crystal; symmetry; case; functional; result
Ga2Bi2Se5 (gallium bismuth selenide); P-3m1; -; LDA; near-Fermi-level density of states (DOS, window half-width ≈ 0.2 eV) 0.227 states/eV per atom
CrFe3Te4 (chromium iron telluride); P-43m; -3% biaxial strain in (001), no Poisson relaxation; v2-sregTM; "near-Fermi-level density of states (DOS, window half-width ≈ 0.2 eV) 1.135 states/eV per atom; spin polarization P close to the Fermi level -68.36 %; largest atomic spin magnetic moment 2.186 Bohr magnetons"
RhAu5 intermetallic; C2/m; -; N12; near-Fermi-level density of states (DOS, window half-width ≈ 0.2 eV) 0.671 states/eV per atom
CoO2; R-3m; -; r2SCAN+D3(BJ); "near-Fermi-level density of states (DOS, window half-width ≈ 0.2 eV) 0.665 states/eV per atom; average electron speed at the Fermi level 1.767 10⁵ m/s; spin polarization P close to the Fermi level -97.94 %; largest atomic spin magnetic moment 0.713 Bohr magnetons"
PtPd5As (platinum palladium arsenide); P4/mmm; +1.5% biaxial strain in (001), no Poisson relaxation; TM; "near-Fermi-level density of states (DOS, window half-width ≈ 0.2 eV) 0.682 states/eV per atom; E_strain 8.536 meV/atom; mean in-plane normal stress in the tension-positive convention 5.827 GPa"
CrP2Se6; R3; -; HSE06; "near-Fermi-level density of states (DOS, window half-width ≈ 0.2 eV) 0.185 states/eV per atom; spin polarization P close to the Fermi level 99.85 %; largest atomic spin magnetic moment 3.074 Bohr magnetons"
Pd2Pt2Al intermetallic; I4/mmm; using the Pd2Au2Al cell parameters; r2SCAN; near-Fermi-level density of states (DOS, window half-width ≈ 0.2 eV) 1.042 states/eV per atom
NbMoN2 (niobium molybdenum nitride); Pmma; -; PBEsol; near-Fermi-level density of states (DOS, window half-width ≈ 0.2 eV) 0.437 states/eV per atom
NiCu5Sn2 intermetallic; Pmm2; using the AgCu5Sn2 cell parameters; HSE06; near-Fermi-level density of states (DOS, window half-width ≈ 0.2 eV) 0.267 states/eV per atom
CaNi4In2Sn intermetallic; R-3m; -; v2-sregTM; near-Fermi-level density of states (DOS, window half-width ≈ 0.2 eV) 0.518 states/eV per atom
La2Ir4GaGe3; P-4m2; on the lattice of La2Ir4GaSi3; r2SCAN; near-Fermi-level density of states (DOS, window half-width ≈ 0.2 eV) 0.563 states/eV per atom
ScMnRh2 intermetallic; P4/mmm; -; PBEsol; "near-Fermi-level density of states (DOS, window half-width ≈ 0.2 eV) 0.441 states/eV per atom; average electron speed at the Fermi level 3.857 10⁵ m/s; spin polarization P close to the Fermi level 52.74 %; GH 78.78 GPa; aggregate Young's modulus Y (VRH) 205.4 GPa; elastic constant C11 282.7 GPa"
Ir2AgCu3Al2; R3m; on the lattice of Ni2AgCu3Al2; LDA; near-Fermi-level density of states (DOS, window half-width ≈ 0.2 eV) 0.417 states/eV per atom
Ta5Pd2; I4/mmm; +2.4% uniaxial strain along [100]; PBEsol; "near-Fermi-level density of states (DOS, window half-width ≈ 0.2 eV) 0.849 states/eV per atom; uniaxial normal stress (compression negative) 3.129 GPa"
BaBi2; Cmcm; -; r2SCAN; "near-Fermi-level density of states (DOS, window half-width ≈ 0.2 eV) 0.276 states/eV per atom; energy relative to the P21/m phase 34.79 meV/atom"
Cu7Sn3 intermetallic; C2/m; -; r2SCAN; near-Fermi-level density of states (DOS, window half-width ≈ 0.2 eV) 0.294 states/eV per atom